Crystal & Space group & Functional & Frequency of the lowest Γ-point optical mode (negative values denote imaginary frequencies) [cm⁻¹] \\
\hline
rhombohedral Ba3Sc4O9 & No. 148 & rigid-ion Morse (force field) & 50.10 \\